Calculations on Ba4AsS3 (#221) with PBEsol yield a lowest optical phonon at the zone centre (negative if imaginary) of 49.54 cm⁻¹.

Calculations on V2MoGe2 (P4/mbm) with HSEsol yield a calculated band gap of 0.0 eV.

Calculations on Co8Li3ZnGe4 (#139) with GAM yield a volume of 11 Å³ per atom.

Calculations on LaCoNb2O7Br (#123) (under biaxial strain of -0.75% in the (001) plane) with PET-OMat-S (machine-learned potential) yield an energy relative to the unstrained cell of 1.048 meV/atom and a mean in-plane stress, positive in tension of -1.439 GPa.